Calculated properties

| Crystal | Symmetry | System | Theory | Result |
|---|---|---|---|---|
| AuScSe2 | R-3m | - | HSE | theoretical band gap Eg 1.54 eV |
| SrMg2In | Cmcm | - | r²SCAN | theoretical band gap Eg 0.00 eV |
| AlVO4 | Fd-3m | - | r2SCAN, of the electrons alone, at long wavelengths | optical index n 2.006; Δn 0.000 |
| ordered Zr0.5Ti0.5S2 | P2/m | temperature: 300 | Boltzmann equation in PET-MAD, on a structure that the potential relaxed and DFT didn't | κC/(κP + κC) at 300 K (phonon BTE, ML potential) 6 %; fractional four-phonon scattering rate Γ4/Γ_tot of heat-carrying phonons at 300 K from the Boltzmann transport equation (BTE) using an ML interatomic potential 11 %; phonon MFP at 50% of cumulative κL at 300 K from the Boltzmann transport equation with an MLIP 35.1 nm |
| SrZn2Sn2 | I4/mmm | wavelength: 800, thickness: 10 | GGA-PBEsol | CIE 1976 a,b chroma 5; flat-surface absorptance averaged over the solar spectrum 34 %; daylight transmittance at a film thickness of 10 nm 19 %; energy width of the hyperbolic regime 0.44 eV; ΔR between polarizations at 800 nm 15 points |
| ordered K0.5Li0.5BeF3 | P42/nnm | - | r2SCAN+rVV10 | calculated density 1.53 g/cm³; energy above the lowest-energy combination of other phases 76 meV atom⁻¹; cohesive energy Ec 4.90 eV atom⁻¹ |
| TaSi2P2 | R3m | - | r²SCAN | theoretical band gap Eg 0.00 eV |
| Tc4RuB2 | C2/c | - | r²SCAN | enthalpy of formation -0.24 eV atom⁻¹ |
| ordered La3In0.5Ga0.5 | P4/mmm | - | anisotropic Eliashberg theory in PBEsol | anisotropic Eliashberg Tc 11.1 K |
| Heusler HoPd2Bi | - | - | r²SCAN | volume per atom 20.2 Å³ per atom |
| LiMoO3 | P-1 | - | r²SCAN | calculated density 4.73 g/cm³; energy above the lowest-energy combination of other phases 61 meV atom⁻¹; cohesive energy Ec 5.34 eV atom⁻¹ |
| BiBrCl2 | Cmcm | - | r2SCAN+D4 | total magnetic moment per atom 0.00 μB per atom |
| RbLiSe | P4/nmm | - | r2SCAN+rVV10 | theoretical band gap Eg 2.97 eV |
| MgGa2Te4 | I-42m | - | r2SCAN+rVV10 | enthalpy of formation -0.55 eV atom⁻¹ |
| CaNi2As2 | I4/mmm | - | r²SCAN | intermediate-to-maximum principal plasma frequency ratio 0.76; ⟨ε2^inter⟩ (λ = 800–2500 nm) 17.6; ⟨σ_abs⟩/V over the 700–1350 nm band for a small sphere in H₂O 8.4 μm² per μm³; ⟨σ_abs⟩/V over the 400–700 nm band for a small sphere in H₂O 23.5 μm² per μm³ |
| SrSnBi2 | P4/mmm | - | r2SCAN+rVV10 | energy width of the hyperbolic regime 0.00 eV; CIE 1976 a,b chroma 4; L* 90; CIELAB a* -1; CIELAB b* 4; minimum plasma frequency over polarization directions 6.08 eV |